First-principles data

Compound & Space group & Method & E_mix (ref. Li2BiNbO6 and Li2BiSbO6, both Amm2) [meV/atom] \\
\hline
Li4Bi2NbSbO12 & #44 & GGA-PBE & 1.914 \\